{"compound": "oxygen vacancy with incorporated chlorine near the interface between amorphous SiO₂ and the amorphous InGaZnO₄ beneath it", "system": "0.8 Å from interface 1 on the amorphous InGaZnO₄ side", "method": "DFT (r2SCAN)", "remark": "one site in one model; not checked against measurements", "detachment energy of chlorine as a free atom, with the charge state staying at +1 [eV]": 4.53}